Computed values

formula & space group & case & method & maximum atomic magnetic moment [μB] & lowest signed atom-resolved magnetic moment (positive along the largest moment) [μB] & summed site magnetic moments Σm_i per 7-atom cell [μB] \\
\hline
elemental silver (Ag) & Fm-3m & unsupported 0.71-nm-thick nanosheet with (111) faces, made, 3 atomic layers, with 6.9 O atoms/nm² adsorbed in an ordered layer on the top face & RPBE on rescaled r2SCAN geometries & 0.42 & 0.00 & 0.58 \\